First-principles data

Crystal; Symmetry; Case; Functional; Remark; He binding energy (one added atom) [eV]; Change in cell volume induced by one extra helium atom [Å^3]
intermetallic TaPd; No. 129; interstitial helium (Heᵢ); r2SCAN; in a cell of 16 atoms; -4.16; 9.1